Within HSE06, the complex formed by Mg substituting for Al and Be substituting for Al in aluminum nitride (charge -1, spin 1/2, about Cs symmetry, nucleus: Mg with 4 N at 1.98 to 2.20 Å, part of the defect, 2.2 Å from the atom with the most spin) (remark: the isotropic part lacks core polarization) is found to have an isotropic HFCC of magnesium-25 of 3.87 MHz and an anisotropic ²⁵Mg hyperfine coupling constant b (A∥ = a + 2b) of -2.21 MHz.
A Zn atom (neighbours O at 1.91, 1.98, 2.07, 2.07 and 2.19 Å; nearest metal Zn at 2.83 Å) in amorphous 1:1:4 indium-gallium-zinc oxide (melt-quench model no. 6, without defects) was studied in LAK ΔSCF on r2SCAN geometries (remark: not checked against measurements; a learned potential made the glass), where its Zn 2p chemical shift in binding energy, referenced to the average of all Zn sites in the defect-free film equals -0.54 eV.
The complex formed by Ga substituting for In and Ga substituting for In in bixbyite indium oxide (space group Ia-3) (charge +1, spin 1/2, on the In site with 6 O at a mean 2.18 Å and the In site with 6 O at a mean 2.19 Å, about C1 symmetry, nucleus: In with 6 O at 2.13 to 2.21 Å, 2.19 Å from the atom with the most spin) was studied in DD-PBE0 on HSE06 geometries, where its e²Qq/h of ¹¹⁵In equals -93.5 MHz and its N↑ − N↓ in the atom's Voronoi cell equals -0.008 electrons.
An ordered monolayer of the alcohol C8H18O (R-OH → RO* + ½ H2, R = octyl) on bare Pt(111) was studied in rev-vdW-DF2 (remark: not checked against measurements; a small difference, which magnifies errors), where its energy change per molecule added on taking the packing density from 3.75 to 4.28 per nm² (negative if energy is released) equals 0.5 eV and its energy change per molecule added on taking the packing density from 4.28 to 5.00 per nm² (negative if energy is released) equals -0.5 eV.
Within r2SCAN+rVV10, antipolar orthorhombic (Pbca) Hf0.25Zr0.75O2 with La on 6.25% of the cation sites and compensating vacancies on 1.56% of the O sites (stress-free, one quasi-random Zr23Hf7La2O63 cell) is found to have an O effective coordination number of 3.4 and an average bond length of O of 2.148 angstrom.
Within LAK on r2SCAN geometries, an O atom (bonded to 4 Zn; 3.35 Å from the defect) at interstitial H (charge -1; as a hydroxyl; nearest metals Zn at 2.5 Å, Zn at 2.6 Å, Zn at 2.7 Å, In at 2.9 Å and Zn at 3.2 Å) in amorphous ternary oxide containing indium and zinc in a mole ratio of 1 to 1 (remark: such values missed their lab check; a learned potential made the glass; it may ionize in a larger cell; metals trap two of the electrons, and in HSE06 such forms are almost never as stable as charge +1) is found to have a ¹⁷O quadrupole coupling constant (C_Q) of 2.74 MHz.
Within r2SCAN, Gd substituting for Y in YAG (YAG) is found to have a gadolinium Bader net charge at a total defect charge of 0 of 2.21 e.
Within r2SCAN on r2SCAN+rVV10 geometries, a free-standing (011) slab of nonpolar orthorhombic (Pbcn) Hf0.5Zr0.5O2 with 8 cation layers (indices based on a 4.9 × 5.7 × 5.2 Å unit cell, layered Hf/Zr ordering, 3 adsorbed H2O per face, 38 Å² surface cell) (remark: not checked against measurements) is found to have an E_rel w.r.t. monoclinic P21/c bulk and H2O(g) at 0 K of 59.5 meV per cation and a bulk energy difference ΔE, parent phase minus monoclinic (P21/c) phase of 107.4 meV per cation.
Within r2SCAN, the complex formed by Ti substituting for Mo and C substituting for S in 2H-molybdenum disulfide (space group P63/mmc) (2H polytype, at the measured lattice, charge 0, Cs symmetry, local vibrational mode: the 3rd highest of 3) (remark: may lie within the host's longitudinal optical band) is found to have a KE(defect C)/KE(mode) of 0.58, a fractional contribution to the mode kinetic energy from a Ti neighbour 2.06 Å away from the C of the defect of 0.16, a normalized kinetic energy distribution (KED) weight in the mode for a neighboring S atom 2.01 Å away from the defect's C of 0.07, a fractional contribution to the mode kinetic energy from a Mo neighbour 1.99 Å away from the C of the defect of 0.06, a fractional contribution to the mode kinetic energy from a Mo neighbour 2.00 Å away from the C of the defect of 0.05 and a tilt of the defect C atom's oscillation direction away from the c-axis of 17 °.
The Ni interstitial in gallium nitride (charge 0, atom: N with 4 Ga at 1.87 to 1.96 Å, 3.5 Å from the defect) was studied in PBEsol ΔSCF on r2SCAN geometries (remark: such values missed their lab check), where its N 1s core-level shift (CLS) referenced to the ideal bulk crystal equals 0.16 eV.
Oxygen interstitial at the B-core 30-degree Shockley partial in boron arsenide (space group F-43m) (Burgers vector 1/6⟨112⟩, line along ⟨110⟩, glide plane (111), core structure: glide set, with its core atoms paired along the line, one defect per 13.5 Å of line) was studied in HSE06 on r2SCAN geometries (remark: the same calculation in r2SCAN missed its lab check in Si), where its binding energy to the dislocation (positive = attractive) at a Fermi level 0.12 eV above the VBM equals 2.22 eV and its binding energy to the dislocation (positive = attractive) at a Fermi level 1.16 eV above the VBM equals 2.22 eV.
Within r2SCAN+rVV10, Cl/Ru(10-10) with 2.2 Cl atoms nm⁻² adsorbed on the originally clean surface (0.92 nm² slab cell) (remark: its electronic state is in doubt; r2SCAN+rVV10's magnetism here may be an artefact) is found to have a Q_Bader (mean, before modification) of surface Ru that ends up bonded to 1 added Cl of -0.04 e, a mean net atomic charge (Bader) after modification, surface Ru with 1 added Cl neighbors of 0.13 e, a dbb(Ru–Ru), mean over intact back bonds, before modification, surface Ru bonded to 1 added Cl of 2.627 angstrom and a mean bond distance from surface Ru carrying 1 added Cl to its back-bonded Ru neighbors, intact bonds, after modification of 2.648 angstrom.
m-phase HfO2 (P21/c) containing yttrium at 3.12% and vanadium at 3.12% of all cations (no applied stress, one SQS realization with cell contents Hf30YVO64) was studied in r2SCAN+rVV10, where its O effective coordination number equals 3.4 and its average bond length of O equals 2.116 angstrom.
Within PBEsol ΔSCF on r2SCAN geometries, the complex formed by Ge substituting for Si and Be substituting for Si in 4H-silicon carbide (4H polytype, charge -2, on the Si site with 4 C at 1.89 to 1.90 Å, atom: C with 2 Si at 1.83 Å, 1 Be at 1.87 Å and 1 Ge at 1.91 Å, 1.9 Å from the defect) (remark: such values missed their lab check) is found to have a C 1s XPS chemical shift vs. the equivalent site in the defect-free crystal of -1.58 eV and a C 1s core-level shift with respect to the site-averaged pristine bulk value of -1.55 eV.
Pt_4 on single-layer MoTe2 (minimum-energy configuration found, non-reacted with the surface) was studied in PBEsol (remark: the same calculation in r2SCAN+rVV10 missed its lab check; the program warned about an electronic state), where its cohesive energy per atom of the adsorbed cluster, including its bonding to the surface, vs. free atoms (positive = bound) equals 4.54 eV.
Within r2SCAN, a Ga atom (bonded to 5 O; 2.84 Å from the defect) at interstitial H (charge -1; as H on metal; nearest metals Ga at 1.7 Å, Ga at 1.9 Å, Ga at 2.8 Å, Ga at 2.9 Å and In at 3.3 Å) in amorphous In-Ga-Zn oxide (In:Ga:Zn = 3:2:1) (remark: not checked against measurements; a learned potential made the glass; usually not the lowest form at this charge; without the cell's charged background, about 0.2 eV higher per unit of positive charge; with the core hole its sign may differ) is found to have a Ga 1s binding energy shift without final-state effects, relative to the Ga average in the defect-free film of -0.13 eV and an initial-state Ga 1s core-level binding energy shift relative to the same atom in the defect-free structure of -0.02 eV.
gaseous Ru(CO)(tBu-dad) (name: carbonyl(1,4-di-tert-butyl-1,4-diazabutadiene)ruthenium) was studied in ωB97M-V//ωB97X-D3(BJ) (remark: a ground state's spin is unsure), where its C 2p character of the vertically ionized orbital equals 33 %, its N 2p character of the vertically ionized orbital equals 27 %, its Ru 4d character of the vertically ionized orbital equals 24 %, its C 2s character of the vertically ionized orbital equals 5 %, its share of the vertical-ionization hole orbital not accounted for by the isolated atoms' occupied shells equals 6 % and its rms radius of the orbital vacated by ionization without geometry relaxation equals 2.1 angstrom.
Within r2SCAN, In_Hf near the a-HfO2/a-InGaZn4O7 interface (d = 2.6 Å from interface 1 into a-HfO2, local coordination 7 × O) (remark: one site in one model; includes a wider rearrangement of the stack; involves a charge at which the stack's own anions bond to each other; the same calculation in HSE06 missed its lab check) is found to have a (+1/-1) charge transition level above the VBM of amorphous InGaZn4O7 of 0.58 eV.
a C vacancy near the interface of nitrided SiO2 on the polar faces of 4H-SiC (3.2 Å into the 4H-SiC from interface 2, the C face, (000-1), of 4H-SiC against nitrided SiO2, at a site bonded to 4 Si, Fermi level at the VBM of 4H-SiC, against graphite) was studied in HSE06 (remark: one site in one model; not converged with the cell's size; not checked against measurements), where its defect formation energy in charge state +2 equals 1.00 eV.
An ordered monolayer of the carboxylic acid C11H5F17O2 (R-COOH → RCOO* + ½ H2, R = 1H,1H,2H,2H-perfluorodecyl) on bare Co(0001) surface (3.81 molecules per square nanometre, with 2 in the computational cell) was studied in optB88-vdW on rev-vdW-DF2 geometries (remark: not checked against measurements; noisy by about 0.05 eV), where its bare-surface work function Φ0 equals 5.24 eV.
Within G0W0 from r2SCAN + r2SCAN relaxation energies, Se substituting for F in rhombohedral aluminum fluoride (remark: an unsure finite-size correction; the host's gap may be too narrow; not converged with the cell's size; not checked against measurements) is found to have an E(+3/+1) - E_VBM of 4.85 eV.
An ordered monolayer of the carboxylic acid C12H25NO2 (R-COOH → RCOO* + ½ H2, R = 11-aminoundecyl) on bare Ni(111) surface (3.85 molecules per square nanometre, with 1 in the computational cell) was studied in optB88-vdW on rev-vdW-DF2 geometries (remark: this kind of calculation missed its lab check; such changes were mostly too negative; noisy by about 0.05 eV), where its ΔWF upon coating equals -1.91 eV.
Within HSE06, Ta substituting for C in silicon carbodiimide nitride (space group Aea2) is found to have a closest tantalum–nitrogen distance, charge state +2 of 1.78 angstrom, a displacement of Ta from the lattice site in charge state +2 of 2.04 angstrom, a closest tantalum–nitrogen distance, charge state +1 of 1.79 angstrom, a displacement of Ta from the lattice site in charge state +1 of 1.21 angstrom, a closest tantalum–nitrogen distance, charge state -1 of 1.84 angstrom and a displacement of Ta from the lattice site in charge state -1 of 1.21 angstrom.
Within harmonic transition-state theory on rev-vdW-DF2, BF* + H* → HF* + B* on Rh(100) (remark: this method missed its lab check on barriers) is found to have a log10(kf/s⁻¹) at 200 °C, per site at unit coverages of -8.1, a log10(kf/s⁻¹) at 300 °C, per site at unit coverages of -4.4, a log10(kf/s⁻¹) at 400 °C, per site at unit coverages of -1.8 and a log10 of the backward rate constant in site⁻¹ s⁻¹ at 300 °C and unit coverages of 6.8.